DFT results

Formula, System, Method, Remark, Result
CH₄ adsorbed at the bare (1̄11) face of monoclinic HfO₂, "molecular adsorption, coverage 0.76 nm⁻²", r2SCAN+rVV10, -, deformation energy of the surface 0.02 eV; E_def(adsorbate) 0.02 eV; interaction energy of the deformed adsorbate and surface -0.35 eV; Ec^nl contribution to E_ads -0.14 eV; zero-point vibrational energy difference upon adsorption 0.04 eV; highest adsorbate harmonic frequency 3151 cm⁻¹
"atomic H adsorbed on Si(111), with one OH on each top Si atom", coverage 0.87 per nm², r2SCAN+rVV10, an idealized termination; a bond of the surface opens, deformation energy of the surface 1.90 eV; interaction energy of the deformed adsorbate and surface -3.06 eV; Ec^nl contribution to E_ads -0.04 eV; zero-point vibrational energy difference upon adsorption 0.21 eV; highest adsorbate harmonic frequency 2096 cm⁻¹
HNMe2 adsorbed on α-cristobalite SiO2(101) with 4.9 Si-CH3 per nm², "molecular adsorption, coverage 0.61 nm⁻²", r2SCAN+rVV10, -, deformation energy of the surface 0.03 eV; E_def(adsorbate) 0.01 eV; interaction energy of the deformed adsorbate and surface -0.43 eV; Ec^nl contribution to E_ads -0.23 eV
benzene adsorbed on a free monolayer of MoS2, "molecular adsorption, coverage 0.72 nm⁻²", r2SCAN+rVV10, -, deformation energy of the surface 0.00 eV; E_def(adsorbate) 0.00 eV; interaction energy of the deformed adsorbate and surface -0.50 eV; Ec^nl contribution to E_ads -0.34 eV
"SiH3(NMe2) adsorbed on Ge(100)-(2×1), with one H on each dimer atom", "coverage 0.78 per nm², intact", r2SCAN+rVV10, -, deformation energy of the surface 0.01 eV; E_def(adsorbate) 0.01 eV; interaction energy of the deformed adsorbate and surface -0.39 eV; Ec^nl contribution to E_ads -0.29 eV
HfI₄ adsorbed on the hydrogen-terminated Si₀.₅Ge₀.₅(100) surface with a (2×1) dimer reconstruction and a single H on each dimer atom, "molecular adsorption, coverage 0.82 nm⁻²", r2SCAN+rVV10, one random arrangement of the alloy, deformation energy of the surface 0.04 eV; E_def(adsorbate) 0.14 eV; interaction energy of the deformed adsorbate and surface -0.71 eV; Ec^nl contribution to E_ads -0.47 eV; zero-point vibrational energy difference upon adsorption 0.01 eV; highest adsorbate harmonic frequency 212 cm⁻¹
atomic F adsorbed on bare Au(111), coverage 0.86 per nm², r2SCAN+rVV10, the real surface's reconstruction is left out, deformation energy of the surface 0.22 eV; interaction energy of the deformed adsorbate and surface -3.18 eV; Ec^nl contribution to E_ads -0.11 eV; zero-point vibrational energy difference upon adsorption 0.03 eV; highest adsorbate harmonic frequency 268 cm⁻¹
enol acetylacetone adsorbed on clean Al(111), "molecular adsorption, coverage 0.91 nm⁻²", r2SCAN+rVV10, -, deformation energy of the surface 0.32 eV; E_def(adsorbate) 3.21 eV; interaction energy of the deformed adsorbate and surface -4.64 eV; Ec^nl contribution to E_ads -0.42 eV
SiH4 adsorbed on bare zinc-blende ZnS(110), "molecular adsorption, coverage 0.82 nm⁻²", r2SCAN+rVV10, -, deformation energy of the surface 0.04 eV; E_def(adsorbate) 0.02 eV; interaction energy of the deformed adsorbate and surface -0.45 eV; Ec^nl contribution to E_ads -0.16 eV; zero-point vibrational energy difference upon adsorption 0.05 eV; highest adsorbate harmonic frequency 2262 cm⁻¹
atomic F adsorbed on a free monolayer of WS2, coverage 0.72 per nm², r2SCAN+rVV10, -, deformation energy of the surface 0.02 eV; interaction energy of the deformed adsorbate and surface -1.34 eV; Ec^nl contribution to E_ads -0.07 eV; zero-point vibrational energy difference upon adsorption 0.03 eV; highest adsorbate harmonic frequency 409 cm⁻¹
Hf(OMe)4 adsorbed on amorphous Al2O3 with 7.2 OH per nm², "molecular adsorption, coverage 0.90 nm⁻²", r2SCAN+rVV10, "partly dissociated, with a bond stretched by over 18%; one small patch, and a learned potential made the glass; the surface is metastable, as it has a lower form; a bond of the surface opens", deformation energy of the surface 4.25 eV; E_def(adsorbate) 3.70 eV; interaction energy of the deformed adsorbate and surface -10.91 eV; Ec^nl contribution to E_ads -0.77 eV
CF₂ adsorbed on a bare amorphous InGaZnO₄ slab, "molecular adsorption, coverage 0.86 nm⁻²", r2SCAN+rVV10, "one small patch, and a learned potential made the glass; at best metastable, as a reacted form is lower in r2SCAN+rVV10; a bond of the surface opens", deformation energy of the surface 2.48 eV; E_def(adsorbate) 0.25 eV; interaction energy of the deformed adsorbate and surface -5.73 eV; Ec^nl contribution to E_ads -0.15 eV; zero-point vibrational energy difference upon adsorption 0.11 eV; highest adsorbate harmonic frequency 1136 cm⁻¹
"RuCpEt(CO)2 adsorbed on Ru(0001), with a full layer of H in fcc hollows", "molecular adsorption, coverage 0.99 nm⁻²", r2SCAN+rVV10, -, deformation energy of the surface 0.01 eV; E_def(adsorbate) 0.01 eV; interaction energy of the deformed adsorbate and surface -0.71 eV; Ec^nl contribution to E_ads -0.59 eV
trisilylamine adsorbed on bare TiN(100), "molecular adsorption, coverage 0.86 nm⁻²", r2SCAN+rVV10, "at best metastable, as a reacted form is lower in r2SCAN+rVV10", deformation energy of the surface 0.40 eV; E_def(adsorbate) 2.67 eV; interaction energy of the deformed adsorbate and surface -4.97 eV; Ec^nl contribution to E_ads -0.65 eV
"AlEt3 adsorbed on bare θ-TaN(0001), ending in Ta", "molecular adsorption, coverage 1.12 nm⁻²", r2SCAN+rVV10, "the surface is metastable, as it has a lower form", deformation energy of the surface 0.19 eV; E_def(adsorbate) 0.68 eV; interaction energy of the deformed adsorbate and surface -3.93 eV; Ec^nl contribution to E_ads -0.83 eV
SiH₄ on bare hex-La₂O₃(0001), "molecular adsorption, coverage 0.83 nm⁻²", r2SCAN+rVV10, -, deformation energy of the surface 0.21 eV; E_def(adsorbate) 0.86 eV; interaction energy of the deformed adsorbate and surface -1.64 eV; Ec^nl contribution to E_ads -0.21 eV; zero-point vibrational energy difference upon adsorption 0.06 eV; highest adsorbate harmonic frequency 2023 cm⁻¹